## GeAsSe in Pnna, interstitial Ru
G0W0@r2SCAN + r2SCAN+rVV10 relaxation energies results
remark: a lower state may be missing; less sure for a partly filled d or f shell; not converged with the cell's size; not checked against measurements
ε(+2/+1) − E$_{v}$: 0.63 eV
ε(+1/0) − E$_{v}$: 0.98 eV
ε(0/−1) − E$_{v}$: 1.72 eV